Simulation summary

r²SCAN+U run on Mn6AlVO16 (space group Fmmm) (remark: the magnetic order is undecided) finished: largest atomic moment = 2.55 μB, magnetisation = 0.31 T, lead of parallel spins over the best other order = -23 meV per magnetic atom